[HSEsol] PdCuTe2Se2 (space group P2/m), 1 + 1 superlattice: density of states within about 0.4 eV of the Fermi level = 0.382 states/eV per atom
[DFT-r2SCAN] Au4TiCu (space group C2/m), 2 + 2 superlattice: density of states within about 0.4 eV of the Fermi level = 0.518 states/eV per atom
[DFT-r2SCAN] AgCuCdSnSe2S2 (space group P-4), 2 + 2 superlattice: median energy of the optical transitions = 3.111 eV
[DFT (LDA)] Rb2ZrI3Br3 (space group R3m), 1 + 1 superlattice (remark: doubtful: it includes the strain energy of another functional's geometry): energy of formation = -1.70 eV/atom